Computed values

Formula; Case; Method; Remark; Initial-state In 1s core-level shift (CLS) from the mean In binding energy in the defect-free film [eV]; In 1s BE shift (initial state only, same atom, defective minus pristine) [eV]
amorphous InGaZnO4 of low density (4.75 g/cm³); "In atom (bonded to 5 O; 3.56 Å from the defect) at interstitial H (charge -1; as H on metal; nearest metals Ga at 1.6 Å, Zn at 2.4 Å, Ga at 3.3 Å, Zn at 3.4 Å and Zn at 3.5 Å)"; r²SCAN; "not checked against measurements; a learned potential made the glass; usually not the lowest form at this charge; without the cell's charged background, about 0.2 eV higher per unit of positive charge; with the core hole its sign may differ"; -0.16; -0.07
a-InGaZnO (In:Ga:Zn = 2:1:1); "In atom (bonded to 5 O; 2.72 Å from the defect) at interstitial H (charge -1; as a hydroxyl; nearest metals Zn at 2.1 Å, Zn at 2.3 Å, Ga at 2.3 Å, In at 2.7 Å and In at 3.0 Å)"; r²SCAN; "not checked against measurements; a learned potential made the glass; it may ionize in a larger cell; metals trap two of the electrons, and in HSE06 such forms are almost never as stable as charge +1; without the cell's charged background, about 0.2 eV higher per unit of positive charge; with the core hole its sign may differ"; -0.67; -0.02
a-In2O3; "In atom (with a share of the trapped electrons; neighbours O at 2.13, 2.16 and 2.19 Å; nearest metal In at 3.18 Å; 2.95 Å from the defect) at interstitial H (charge -1; as a hydroxyl; nearest metals In at 2.9 Å, In at 2.9 Å, In at 2.9 Å, In at 3.0 Å and In at 3.0 Å)"; r²SCAN; "not checked against measurements; a learned potential made the glass; it may ionize in a larger cell; metals trap two of the electrons, and in HSE06 such forms are almost never as stable as charge +1; includes a lasting rearrangement of the glass; without the cell's charged background, about 0.2 eV higher per unit of positive charge; with the core hole its sign may differ"; 0.26; 0.14
a-InGaZnO (In:Ga:Zn = 3:1:1); "In atom (bonded to 5 O; 3.20 Å from the defect) at an O vacancy holding two H (charge +2; as one H on metal and a hydroxyl; the missing O was bonded to 3 In and 1 Ga; nearest metals Ga at 1.7 Å, In at 2.3 Å, In at 2.6 Å, In at 2.9 Å and In at 3.3 Å)"; r²SCAN; "not checked against measurements; a learned potential made the glass; without the cell's charged background, about 0.2 eV higher per unit of positive charge; with the core hole its sign may differ"; 0.12; -0.02